Computed values

polar orthorhombic (Pca21) Hf0.25Zr0.75O2 with Mg on 6.25% of the cation sites and compensating vacancies on 3.12% of the O sites, stress-free, one quasi-random Zr23Hf7Mg2O62 cell | r2SCAN+rVV10 (remark: not checked against measurements) | Hill bulk modulus: 207 GPa | Hill shear modulus: 96 GPa
La/V co-substituted Pca2₁ ZrO<sub>2</sub> (La on 3.12% of cation sites, V on 3.12% of cation sites), relaxed lattice parameters and positions (zero stress), one Zr<sub>30</sub>LaVO<sub>64</sub> SQS, no configurational averaging | r2SCAN (remark: not checked against measurements) | Hill bulk modulus: 181 GPa | Hill shear modulus: 90 GPa
anion-doped polar o-Hf<sub>0.5</sub>Zr<sub>0.5</sub>O<sub>2</sub> with 1.56% of the anion sites occupied by C and 1.56% of the O sites vacant as charge compensation, relaxed lattice parameters and positions (zero stress), one Hf<sub>16</sub>Zr<sub>16</sub>CO<sub>62</sub> SQS, no configurational averaging | PBEsol (remark: not checked against measurements) | Hill bulk modulus: 217 GPa | Hill shear modulus: 101 GPa
Ba/Ta co-substituted Pca2₁ HfO<sub>2</sub> (Ba on 3.12% of cation sites, Ta on 6.25% of cation sites), relaxed lattice parameters and positions (zero stress), one Hf<sub>29</sub>Ta<sub>2</sub>BaO<sub>64</sub> SQS, no configurational averaging | r2SCAN (remark: not checked against measurements) | Hill bulk modulus: 204 GPa | Hill shear modulus: 109 GPa